When Cs2MgPbP2 in P-4m2 is calculated with PET-OMat-S (machine-learned potential), the elastic constant C44 is 6.64 GPa and the Poisson's ratio (Hill average) is 0.347. We ran GGA-PBEsol on BaCaCd2Bi4 in Imma and found that its volume is 30.1 Å³/atom. When BaMgBi2 in I4/mmm is calculated with SevenNet-0 (machine-learned potential), the shear modulus (Hill average) is 11.26 GPa, the Young's modulus (Hill average) is 28.86 GPa, the elastic constant C11 is 43.18 GPa, the elastic constant C12 is 20.58 GPa, the elastic constant C13 is 12.88 GPa and the elastic constant C33 is 27.66 GPa. When Sc₃Pt₂In in P4/mmm is calculated with PET-OMat-S (machine-learned potential), the volume is 19.7 Å³/atom. We ran LDA on Bi-V and found that its density of states within about 0.2 eV of the Fermi level is 0.632 states/eV per atom and its mean Fermi velocity is 13.88 10⁵ m/s. When HfFe₄Zr in F-43m (in the HfFe₄Pd lattice) is calculated with r²SCAN, the bulk modulus is 191 GPa. When BaSbH in P1 (under biaxial strain of +3% in the (010) plane) is calculated with GGA-PBEsol (remark: doubtful), the energy relative to the unstrained cell is 6.247 meV/atom. We ran r²SCAN+rVV10 on C2N2O6S2 in C2/c (remark: doubtful) and found that its mean electron mass is 4.23 m_e. When YFe₂C₆ in P6/mmm (in the YFe₂O₆ lattice) is calculated with GGA-PBEsol, the mean distance to the nearest neighbour is 1.722 Å and the mean distance from the C site to its 2 nearest neighbours is 1.815 Å. We ran PET-OMat-S (machine-learned potential) on ScPt₅Sb in P4/mmm (uniaxially strained by +1.2% along [100]) and found that its volume is 17.7 Å³/atom. When Sn₂Ge₂Pb₃ in R3m is calculated with r²SCAN, the energy of formation is 0.16 eV/atom. We ran MACE-MPA-0+D3(BJ) (machine-learned potential) on C18H4Cl4As4S4 in P-1 (at 2 GPa) (remark: without LO-TO splitting) and found that its top optical phonon is 3099 cm-1. When MgCdZnHgTe₄ in Pmm2 is calculated with mBJ, the mean electron mass is 0.15 m_e. We ran GGA-PBEsol on NaAu₃MnTe₄ in P-43m (remark: doubtful) and found that its density of states within about 0.2 eV of the Fermi level is 0.354 states/eV per atom. We ran rev-vdW-DF2 on SnGeBi4Te8 in Cm (+1.5% uniaxial strain along [010]) (remark: doubtful: the gap is so narrow that the bands may be inverted) and found that its hole mass (harmonic mean over directions) is 0.259 m_e. When CrMoRu₆ in P-6m2 (uniaxially strained by +1% along [11-20]) is calculated with r²SCAN+SOC, the density of states within about 0.2 eV of the Fermi level is 1.051 states/eV per atom. We ran DD-RSH-CAM on C₁₆H₄F₆P₂S₂ in P-1 and found that its calculated band gap is 3.03 eV. We ran LDA+SOC on CsInCuSe2 in Cmme and found that its density of states within about 0.2 eV of the Fermi level is 0.595 states/eV per atom. When gamma-Si₃N₄ in Fd-3m is calculated with HSE06+BSE, the reflectance at 589 nm is 15.32 % and the refractive index at 589 nm is 2.286. Experiment gives Si3N4 (amorphous) a refractive index of 2.05 (infrared). We ran MS0 on NbN in Cmcm and found that its density of states within about 0.4 eV of the Fermi level is 0.285 states/eV per atom. We ran r²SCAN on AgAuSnO2 in C2/c (remark: doubtful) and found that its hole mass (harmonic mean over directions) is 0.461 m_e. We ran PET-OMat-S (machine-learned potential) on HgZn5 in P-62m and found that its volume is 16.9 Å³/atom. We ran GGA-PBEsol on NaBiS₂ in I4₁/amd (uniaxial ε_[110] = +1%, ε_⊥ = 0) and found that its mean distance to the nearest neighbour is 2.804 Å, its shortest distance from S to its first shell of neighbours is 2.796 Å and its longest distance from S to its first shell of neighbours is 3.013 Å. When SrLa₂Te₂F₄ in I4/mmm (uniaxial ε_[001] = +2%, ε_⊥ = 0) is calculated with GGA-PBEsol, the mean electron mass is 0.44 m_e. When SrMnWO₆ in P312 is calculated with HSE, the energy of formation is -2.30 eV/atom. We ran PET-OMAD-S (machine-learned potential) on Ir₅InAl₄ in P4/mmm and found that its lowest optical phonon at the zone centre (negative if imaginary) is 47.25 cm⁻¹. We ran r²SCAN on PbTaNbO₆ in P-1 (ordered, space group P-1, 67% unlike pairs) and found that its energy relative to the Cm order is 1.292 meV/atom. When Ti2BiSb3 in Fmm2 is calculated with HSE, the density of states within about 0.2 eV of the Fermi level is 0.197 states/eV per atom. When CO2 in Pbcn is calculated with r²SCAN (remark: doubtful: it includes the strain energy of another functional's geometry), the energy relative to the P42/mnm structure is 4.07 meV/atom. When Rb4HfTe4 in I-42m is calculated with MS-PBEl (remark: doubtful: it includes the strain energy of another functional's geometry), the energy of formation is -1.03 eV/atom. When Zr3HfO8 in Pmm2 (+1.5% shear strain between [100] and [010]) is calculated with r²SCAN, the mean electron mass is 0.86 m_e. We ran MACE-MPA-0 (machine-learned potential) on Ta₅VPd₂ in P-4m2 and found that its elastic constant C44 is 64.16 GPa, its Poisson's ratio (Hill average) is 0.338, its longitudinal speed of sound in a polycrystal is 4.591 km/s, its transverse speed of sound in a polycrystal is 2.273 km/s and its elastic Debye temperature is 297.4 K.